PtS (P42/m), -3% uniaxial strain along [110] by r2SCAN+rVV10 => computed direct band gap 0.455 eV [measured: unstrained PtS (tetragonal, B17, P42/mmc): optical gap 0.8 eV (polycrystal)]
YAl2S3 (P-3m1) by TM => DOS within ~0.2 eV of EF 0.327 states/eV per atom